Formula	Symmetry	Case	expt.	Method	Remark	Result
SrRuIr$_2$Ga$_4$	#166	Ba$_\text{Sr}$ center, 1/4 substitution	-	r2SCAN+SOC	doubtful: it includes the strain energy of another functional's geometry	substitution energy 0.36 eV
ZrNi$_2$Si$_2$ (100) surface	#139	t$_{film}$ = 9.3 Å	-	r2SCAN+rVV10	-	density of states within about 0.2 eV of the Fermi level 0.666 states/eV per atom
Ta$_2$Ni$_3$Ge	#194	-	-	SevenNet-l3i5 (machine-learned potential)	-	volume 13.4 Å³ per atom
AuSn$_2$ (001) surface	#15	t$_{film}$ = 4.3 Å	-	r2SCAN+SOC	-	density of states within about 0.2 eV of the Fermi level 0.419 states/eV per atom
In$_3$PSb$_2$	#156	neutral In$_\text{P}$ center (site 1 of 2), 36 atoms per supercell, pure elements as reference	-	PET-OMAD-S (machine-learned potential)	-	formation energy 1.47 eV
wurtz-stannite copper zinc silicon sulfide	-	-	band gap 2.94 eV (orthorhombic, wurtzite-derived)	mBEEF	-	calculated widest gap near the Fermi level 1.923 eV; calculated gap between filled and empty levels 1.923 eV
Fe$_2$Co$_3$Ir$_7$	#65	-	-	r²SCAN	-	Poisson's ratio (Hill average) 0.294; longitudinal speed of sound in a polycrystal 5.041 km/s; transverse speed of sound in a polycrystal 2.721 km/s; elastic Debye temperature 383.0 K
Al$_4$HfZr$_2$C$_6$	#160	Cd$_\text{Al}$ center (site 2 of 4), 1/16 substitution	-	GGA-PBEsol	-	substitution energy 3.18 eV
ZrTi$_2$Pd$_5$	#44	-	-	PET-OMat-S (machine-learned potential)	doubtful: the cell and its end members may not have kept one structure	energy of mixing from Ti3Pd5 and Zr3Pd5 in the P4/mmm structure 12.41 meV/atom
Mg$_3$Hf$_3$Zr (0001) surface	#176	t$_{film}$ = 4.9 Å	-	HSE	-	density of states within about 0.2 eV of the Fermi level 0.901 states/eV per atom
Ag$_2$GaSnSe$_4$	#82	neutral Ga$_\text{Sn}$ center, 40 atoms per supercell, pure elements as reference	-	TM	doubtful: it includes the strain energy of another functional's geometry	formation energy -0.93 eV
IrSn$_2$	#225	Zn$_\text{Sn}$ center, 1/16 substitution	-	HSE	-	density of states within about 0.4 eV of the Fermi level 0.375 states/eV per atom
Sr4In2Ga	R-3m	(10-11) surface, 9.5 Å film	-	GGA-PBEsol	-	surface energy 0.67 J/m²
CaMn4Al8	I4/mmm	-	-	HISS	not the ground state; doubtful	density of states within about 0.4 eV of the Fermi level 0.270 states/eV per atom
SrMg$_2$Pd	#63	-	-	r2SCAN+SOC	-	density of states within about 0.4 eV of the Fermi level 0.526 states/eV per atom
La2GaAlSi4	Amm2	-	-	r²SCAN	-	density 4.946 g/cm³; mean distance to the nearest neighbour 2.718 Å; mean distance from Al to its 6 nearest neighbours 2.648 Å; mean distance from Si to its 6 nearest neighbours 2.656 Å